Computed values

compound & space group & system & theory & calculated band gap [eV] \\
\hline
Cs2SnHgBr6 & R-3, rhombohedral & +2.4% (0001) biaxial strain & HISS & 1.2 \\
HfCu & P4/nmm, tetragonal & - & WC & 0.0 \\
Cd3Zn2S4Te & R3m, rhombohedral & - & PBEsol & 0.2 \\
MgTl2ZnF6 & Fm-3m, cubic & - & HISS+SOC & 5.4 \\